amorphous ternary oxide containing gallium and zinc in a mole ratio of 1 to 5, O atom (of those within 4 Å) whose 1s level changes most at an O vacancy (charge +2) by LAK ΔSCF on r2SCAN geometries (remark: not checked against measurements; a learned potential made the glass; some sites include a lasting rearrangement of the glass) -> scatter (1σ) of the core-level O 1s binding-energy shift (over 8 sites) 0.65 eV
amorphous ternary oxide containing gallium and zinc in a mole ratio of 5 to 1, O atom (of those within 4 Å) whose 1s level changes most at interstitial H (charge -1) by r2SCAN ΔSCF (remark: not checked against measurements; a learned potential made the glass; some sites include a lasting rearrangement of the glass; most sites probably have a lower form) -> scatter (1σ) of the core-level O 1s binding-energy shift (over 8 sites) 0.24 eV
amorphous InGaZnO_x (In/Ga/Zn molar ratio 5/1/6), O atom (of those within 4 Å) whose 1s level changes most at interstitial H (charge -1) by HSE06 ΔSCF on r2SCAN geometries (remark: not checked against measurements; a learned potential made the glass; some sites include a lasting rearrangement of the glass; most sites probably have a lower form) -> scatter (1σ) of the core-level O 1s binding-energy shift (over 16 sites) 0.41 eV
In$_2$O$_3$ with an amorphous structure, O atom (of those within 4 Å) whose 1s level changes most at interstitial H (charge -1) by LAK ΔSCF on r2SCAN geometries (remark: not checked against measurements; a learned potential made the glass; some sites include a lasting rearrangement of the glass; most sites probably have a lower form) -> scatter (1σ) of the core-level O 1s binding-energy shift (over 16 sites) 0.26 eV
amorphous InGaZnO_x (In/Ga/Zn molar ratio 1/1/4), O atom (of those within 4 Å) whose 1s level changes most at an O vacancy holding one H (charge +1) by LAK ΔSCF on r2SCAN geometries (remark: not checked against measurements; a learned potential made the glass; some sites include a lasting rearrangement of the glass) -> scatter (1σ) of the core-level O 1s binding-energy shift (over 12 sites) 0.42 eV
a-InGaZnO$_4$ cooled at a rate of 270 × 10¹² K/s, hydroxyl's O at an O vacancy holding two H (charge +2) by HSE06 ΔSCF on r2SCAN geometries (remark: a learned potential made the glass; some sites include a lasting rearrangement of the glass) -> scatter (1σ) of the core-level O 1s binding-energy shift (over 8 sites) 0.41 eV